According to r2SCAN+rVV10, the reaction B-O + HBr → B-Br + H-O of one molecule with one B-O bond in borophosphosilicate glass with three B and two P to 14 Si (modelled as Si28B6P4O75) (at one 1.38 Å bond picked for a low transition state, with the attacked B bonded to 3 O, and the leaving O to 1 B and 1 Si at an angle of 127° to the bond, in the product) (remark: the glass is a bond-switching model) has an attacked-B Bader charge of 2.23 e, a Bader effective charge of the departing O atom of -1.49 e, a net Bader charge on the reacting molecule's Br of -0.60 e and a QTAIM charge of the transferred H atom of 0.67 e.